{"compound": "SbAs7", "space_group": "Pm", "method": "PBE+D3(BJ)", "average DOS within approximately ±0.4 eV of the Fermi level [states/eV per atom]": 0.165}
{"compound": "Si3GeO8", "space_group": "P1, triclinic", "system": "neutral Ge-on-Si antisite defect (Ge_Si) (site 2 of 3), 24-atom cell, μ_i = μ_i(pure element)", "method": "DFT-PBEsol", "energy of formation [eV]": 3.7}
{"compound": "Al2SeS", "system": "neutral Al monovacancy (V_Al) (next to 1 Al and 3 Se) in a sheet, 36 atoms per supercell", "method": "DFT (LDA)", "computed maximum gap around the Fermi energy [eV]": 1.657, "computed occupied-unoccupied gap [eV]": 0.000}
{"compound": "Hf2Ni2PbSi", "space_group": "P-4m2, tetragonal", "method": "DFT-PBE", "excess enthalpy over a mechanical mixture of F-43m HfNiSi and F-43m HfNiPb [meV per atom]": 53.39}
{"compound": "ZrPt", "system": "slab cut parallel to the (001) plane, thickness ≈ 8 Å, Si substituted for the outermost Pt", "method": "DFT-PBEsol", "average nearest-neighbor distance [Å]": 2.688, "thickness d from the bottommost to the topmost atom [Å]": 6.407, "distance from a substituted site to the nearest host atom in the film [Å]": 2.642}
{"compound": "GeSi9", "space_group": "R3m", "system": "neutral Si vacancy (site 6 of 9), 40-atom cell, Ge-rich", "method": "DFT-PBEsol", "remark": "doubtful", "energy of formation [eV]": 3.1}
{"compound": "HfZrN2", "space_group": "P4/mmm", "system": "(110) surface, 6.8 Å film", "method": "DFT-PBEsol", "electron work function [eV]": 2.3}
{"compound": "Sn2GeSi", "space_group": "Pmm2, orthorhombic", "system": "As atom occupying a Sn lattice site (As_Sn) (next to 2 Ge and 2 Sn), dopant: As, 6.25%", "method": "DFT-PBE", "remark": "doubtful", "average DOS within approximately ±0.4 eV of the Fermi level [states/eV per atom]": 0.158}